DFT results

We ran WC on MoNbGe4 (P4/mmm) and found that its ΔEf is -0.30 eV/atom.